L1₂-ordered AgPt3, Ag-site Be, sublattice concentration 1/8 by DFT (PBEsol) -> substitution energy -1.07 eV
IrGe2 in Fm-3m, Ga substituting for Ge, 1 in 16 by r2SCAN meta-GGA -> substitution energy -0.29 eV
Nb3Ni5Sb5 in P1, Mn substituting for Nb (site 1 of 2), 1 in 6 by DFT-LDA (remark: doubtful: it includes the strain energy of another functional's geometry) -> substitution energy 2.18 eV
Rb2Po3 in Cc, Ba substituting for Rb (site 2 of 2), 1 in 12 by HSE06 hybrid DFT (remark: doubtful: it includes the strain energy of another functional's geometry) -> substitution energy -1.56 eV
monoclinic Al6Ni2Pt3Co in C2/m, #12, Al-site Cd (next to 2 Co, 2 Ni and 4 Pt), sublattice concentration 1/12 by HSE06 hybrid DFT (remark: not the ground state; doubtful: it includes the strain energy of another functional's geometry) -> substitution energy 1.51 eV
rhombohedral Y2TeSe in R3m, #160, Se-site Cl, sublattice concentration 1/7 by DFT-LDA (remark: doubtful: it includes the strain energy of another functional's geometry) -> substitution energy 1.14 eV
Heusler MnCo2Si in Fm-3m, Ag substituting for Si, 1 in 8 by BEEF-vdW -> substitution energy 3.24 eV
Mg9AgIn2 in P4/mmm, Sn substituting for In, 1 in 8 by r2SCAN meta-GGA -> substitution energy -0.13 eV
monoclinic Zn2Hg3Te5 in Cm, #8, Zn-site vanadium, sublattice concentration 1/6 by DFT-LDA (remark: doubtful: it includes the strain energy of another functional's geometry) -> substitution energy 1.62 eV
hexagonal Cr6HfP4 in P-6m2, #187, P-site As (6-fold site), sublattice concentration 1/12 by DFT (PBEsol) (remark: doubtful: the cells may be in different spin or electronic states, so their differences needn't come from the stated change) -> substitution energy 0.82 eV
ZnTi2N MAX phase, Ti-site Pb, sublattice concentration 1/16 by r2SCAN meta-GGA -> substitution energy 3.37 eV
tetragonal W7Ti in P-4m2, #115, Ti-site Zr, sublattice concentration 1/4 by HSE06 hybrid DFT -> substitution energy 0.80 eV
SnSi4C3Ge2 in P3m1, N substituting for C (next to 1 Si), 1 in 9 by PET-OMat-S (machine-learned potential) -> substitution energy -0.48 eV
monoclinic GaIrCa2O6 in C2/m, #12, Ga-site Ge, sublattice concentration 1/4 by r2SCAN meta-GGA -> substitution energy 0.26 eV
LaPd in Pnma, Au substituting for Pd, 1 in 16 by DFT (PBEsol) -> substitution energy -0.04 eV
Ni2AgTe3 in P-3m1, S substituting for Te, 1 in 18 by PET-OMat-S (machine-learned potential) -> substitution energy -0.27 eV
monoclinic TeSe2 in C2, #5, Te-site Al, sublattice concentration 1/8 by DFT-LDA (remark: doubtful: it includes the strain energy of another functional's geometry) -> substitution energy -1.45 eV
trigonal Mo5V3N8 in P-3m1, #164, N-site As (next to 3 Mo and 3 V), sublattice concentration 1/16 by vdW-DF-cx (remark: doubtful: it includes the strain energy of another functional's geometry) -> substitution energy 4.26 eV
Heusler FeCo2Ge in Fm-3m, As substituting for Co, 1 in 16 by SevenNet-0 (machine-learned potential) -> substitution energy 2.42 eV
Ag2Sn in C2/m, Si substituting for Sn, 1 in 12 by DFT-LDA (remark: doubtful: it includes the strain energy of another functional's geometry) -> substitution energy 0.60 eV
cubic AuPdTi6 in Pm-3, #200, Pd-site Pt, sublattice concentration 1/4 by TM (remark: doubtful: it includes the strain energy of another functional's geometry) -> substitution energy -1.21 eV
triclinic W2Nb2S5Se3 in P1, #1, Se-site Sb (site 3 of 3), sublattice concentration 1/6 by rVV10 -> substitution energy 1.97 eV
tetragonal ZrSe2 in P4/nmm, #129, Se-site As (8-fold site), sublattice concentration 1/16 by PET-OMat-S (machine-learned potential) -> substitution energy 0.82 eV
BaZn3P3 in Pm-3n, Mg substituting for Zn, 1 in 12 by HSE06 hybrid DFT -> substitution energy -0.42 eV